When NiTi2S2Se2 (Cm) is calculated with DFT (PBEsol), the computed band gap is 0.00 eV.
When YLuO3 (P6_3/mmc) (-1.2% [0001] uniaxial strain) is calculated with PBE0@PBE, the computed band gap is 5.81 eV.